First-principles data

compound  symmetry  case  theory  remark  result
amorphous oxide with a metal composition of In:Ga:Zn = 1:4:1  -  O atom (bonded to 1 In, 1 Ga and 2 Zn; 3.92 Å from the defect) at interstitial H (charge +1; as a hydroxyl; nearest metals Ga at 2.3 Å, In at 2.5 Å, In at 2.5 Å, Ga at 2.6 Å and Ga at 2.8 Å)  HSE06 on r2SCAN geometries  such values missed their lab check; a learned potential made the glass  quadrupole coupling C_Q of ¹⁷O 4.25 MHz
Ru(PF3)5(g) dissociating to Ru(PF3)4(g) and PF3(g)  -  -  r2SCAN-D4//ωB97X-D3(BJ)  not checked against measurements  bond dissociation energy at 0 K 1.91 eV
Al4 As1 Sb3  P-43m, cubic  Si in an interstitial position, alloy with ordered site occupancies  DFT-HSE06  -  distance from the Si atom to its nearest neighbour, Al (charge -2) 2.36 Å
the reaction 2 NiCp(NO)(g) + 3 Al(CH3)3(g) + 21/2 H2(g) → Ni2Al3(s) + 2 CpH(g) + 9 CH4(g) + 2 NH3(g) + 2 H2O(g)  -  -  r2SCAN+rVV10//rev-vdW-DF2  this method missed its lab check, putting depositions too far uphill  electronic reaction energy -16.94 eV; reaction free energy with each gas at 1 bar (200 °C) -14.35 eV; reaction free energy with each gas at 1 bar (300 °C) -14.18 eV; reaction free energy with each gas at 1 bar (400 °C) -13.96 eV
bare TiN(100)  -  surface Ti atom (bonded to 5 N, and to C of the adsorbate; 0.1 Å above the adsorbate-free surface's top heavy atom; one of 2 alike) beside intact adsorbed C2H2, coverage 0.86 per nm²  r2SCAN ΔSCF on r2SCAN+rVV10 geometries  its lab check passed, but had no case like this  core-level Ti 2p3/2 binding-energy shift (relative to the substrate's own line) 0.29 eV; initial-state part of the Ti 2p3/2 shift (relative to the substrate's own line) 0.24 eV; final-state (screening) part of the Ti 2p3/2 shift (relative to the substrate's own line) 0.05 eV
Al1 Ga3 P4  P-43m, cubic  Rh replacing Al, ordered alloy, under the most favorable growth conditions for the defect, Δμ_Rh = -1.3 eV and Δμ_Al = -1.03 eV relative to the elemental phases  r2SCAN with HSE06 band edges  a lower state may be missing; not checked against measurements  formation energy with Fermi level at valence band top (charge +1) 1.68 eV; formation energy with Fermi level at valence band top (charge 0) 2.69 eV
polar orthorhombic (Pca21) Hf0.5Zr0.5O2 with Be on 3.12% of the cation sites and compensating vacancies on 1.56% of the O sites  -  (111) epitaxial film, biaxial strain of 0%, alloy modelled by one Zr16Hf15BeO63 SQS, spatially uniform switching by oxygen transit through the metal planes, via Pbcm  DFT-r2SCAN  not checked against measurements  switching barrier 157.3 meV per formula unit; energy of the reversed state relative to the start, with the dopants left in place 0.9 meV per formula unit; spontaneous polarization (half the charge switched along c) 72.5 μC/cm²
reaction Al(CH3)ClF* → AlClF* + CH3* on Al-terminated D0₂₃-ZrAl3(110)  -  -  optB88-vdW//rev-vdW-DF2  the same calculation in rev-vdW-DF2 missed its lab check; the top lies below the separated reactants or products  activation barrier from the adsorbed reactant 0.38 eV; energy of the transition state relative to the gas-phase reactant -1.61 eV
an extra Ti atom in organosilicate glass (SiCOH) with two methyl groups to three Si  -  charge +2, Fermi level at mid-gap, mean over cells' lowest sites  DFT-r2SCAN  not checked against measurements; the glass is a bond-switching model  solution energy (against bulk Ti) 1.93 eV; solution energy (against a free Ti atom) -2.72 eV
adsorbate-free W (110) facet  -  surface W atom (bonded to 10 W, and to O of the adsorbate; 0.1 Å above the adsorbate-free surface's top heavy atom; one of 4 alike) beside reacted BuPO3H2 (split into C4H10O2P (on W) and OH (on W)), surface coverage 0.67 nm⁻²  RPBE ΔSCF on r2SCAN+rVV10 geometries  its lab check passed, but had no case like this; other products may be lower  core-level W 4f7/2 binding energy (from the Fermi level, calibrated to one measured line) 31.37 eV; core-level W 4f7/2 binding-energy shift (relative to the substrate's own line) -0.03 eV
AlH3(N(CH3)3) adsorbed on Al/Sc-terminated Al3Sc(111) precovered with 5.2 I per nm²  -  surface cell area 1.16 nm²  r2SCAN+rVV10//rev-vdW-DF2  the same calculation in rev-vdW-DF2 missed its lab check on clean surfaces; the layer rearranges into a higher form than its reference, and a lower one may exist; an adsorbed state may be short-lived; it may split as it lands  change in adsorption energy from the clean surface (positive if weaker) 0.36 eV
OH⁻ cleavage of the Si-O bond in Si(OSiH3)2(OH)-OH, a cluster model of SiO2, in aqueous solution  -  plus 3 explicit H2O, etchant conc. 1 M, proceeding associatively  r2SCAN-D4/SMD//B3LYP-D4  this method missed its lab check  Gibbs energy barrier at 25 °C (largest rise from the reactants or any minimum reached first) 58.4 kJ/mol; log10 of the Eyring rate per bond in s⁻¹ (25 °C, 1 mol/L of etchant) 2.6